| formula | symmetry | system | method | surface energy γ [J m-2] |
|---|---|---|---|---|
| SnAl3MgN5 | P2_1, #4 | (20-3) surface | r2SCAN | 2.0 |
| CaNiIr | Imma | (011) surface, no spin | PBEsol | 1.8 |